SnPtSe3S, sheet
functional: WC
remark: doubtful: it includes the strain energy of another functional's geometry
mixing energy relative to isostructural SnPtSe₄ and SnPtS₄ sheets: 2.338 meV/atom